DFT results

We ran LDA on LaLuNiCu (Amm2) and found that its E_f is -0.26 eV atom⁻¹.
We ran GGA-PBEsol on BiGaSO6 (P312) and found that its lowest optical phonon frequency at Γ (imaginary shown as negative) is 85.57 cm^-1, its orientationally averaged electronic relative permittivity εr,∞ is 5.224, its directionally averaged long-wavelength refractive index is 2.286 and its optical birefringence (extraordinary minus ordinary) is 0.060.